First-principles data

Formula & Space group & Theory & Mean atomic volume [A^3/atom] \\
\hline
Ba2AuIn12 & P4/nbm, tetragonal & r²SCAN & 28.4 \\
PbPa2O7 & R-3m & r²SCAN & 13.3 \\
Sr2PdPtZn & Imm2, orthorhombic & r²SCAN & 23.7 \\
CaRu4Sb12 & Im-3, cubic & r²SCAN & 23.9 \\
Ti3SiN & Cmcm, orthorhombic & r²SCAN & 13.0 \\
Bi2CuMnO6 & C2/m & r2SCAN+U & 12.1 \\
Ti5CuGa3 & P63/mcm, hexagonal & r²SCAN & 15.6 \\
La3Sn5 & Cmcm, orthorhombic & r²SCAN & 29.4 \\